Formula & Symmetry & Case & Functional & Calculated direct gap E$_g$,dir [eV] \\
\hline
KLaS$_2$ & R-3m, #166 & -3% [1-100] uniaxial strain & revTPSS & 2.841 \\